First-principles data

Formula  Space group  lab value  Functional  Remark  Formation energy from the elements [eV/atom]
Ti₂MoCu  P4/mmm, no. 123  -  HSE06  -  -0.1
GaAl₃P₃As  Pmm2, no. 25  -  SCAN  doubtful: it includes the strain energy of another functional's geometry  -0.6
NbIr2  I4/mmm  -  r2SCAN  -  -0.2
Ga₂Al₂B₃As₇  I4̄m2, no. 119  -  PBEsol  -  0.0
Zn2Ge  Fm-3m  -  RPA@r²SCAN  -  0.1
monoclinic GeAs  C2/m  -  rVV10  -  0.0
Ir₂PdSi₂  P4/mbm, no. 127  -  HSE06  -  -0.7
Au₂N₂C₂SO  Pm, no. 6  -  LDA  doubtful: it relaxed to a cell whose proportions differ from the given one's by over 8%  0.1
LuTaGe₄  Amm2, no. 38  -  PET-OMAD-S (machine-learned potential)  -  -0.4
Ba₂ZrSnO₆  I4/m, no. 87  -  PBEsol  -  -2.9
TaHf₄VC₃  P3m1, no. 156  -  LDA  doubtful: it includes the strain energy of another functional's geometry  -0.6
Sc₂HfPd  P4/mmm, no. 123  -  vdW-DF3-opt2  -  -0.4
TiTe₂  P6₃mc, no. 186  TiTe2 (P-3m1): formation enthalpy -50.9 kcal/mol, or -0.736 eV/atom  rVV10  -  -0.6
ScSeO₃Cl  P2₁/m, no. 11  -  LDA  doubtful: it includes the strain energy of another functional's geometry  -2.2
Ga₂B₄As₃Sb₃  P3m1, no. 156  -  r2SCAN  -  0.1
Mg2RhIn3  R-3m  -  PBEsol  -  -0.1